Simulation summary

With r2SCAN+rVV10, we obtain for a C atom (in a molecule with no bond to the surface; bonded to 2 H and 2 C; one of 2 alike) of intact adsorbed BuNH2 on amorphous SiO2 surface at a coverage of 4.1 OH per nm² (surface concentration Γ = 0.69 nm⁻²) (remark: one small patch, and a learned potential made the glass; the surface is metastable, as it has a lower form) a bonded C–H distance of 1.10 Å, a minimum bond distance r_min(C–C) of 1.52 Å, a largest bonded C–C distance of 1.53 Å and a height above the topmost non-hydrogen atom of the adsorbate-free surface of -0.8 Å.
With r2SCAN+rVV10, we obtain for a free-standing (001)-cut membrane of rutile-structured TiO2 (P42/mnm) comprising 10 cationic layers (ε_xx = ε_yy = -2%, clean slab) (remark: not checked against measurements; the k-mesh can miss a band edge) an electron affinity (E_vac − bulk E_C), higher-E_vac face of 3.83 eV and a depth of the bulk conduction band minimum below vacuum on the lower-vacuum-level side of 3.82 eV.